Task: estimate the r2SCAN with HSE06 band edges result for a sodium-site vacancy in sodium silicide (C2/c, monoclinic) (site 8f at 0.13 0.09 0.46).
Answer: acceptor ionization energy (0/-) 0.05 eV and (0/-) level's depth below the conduction band minimum 1.63 eV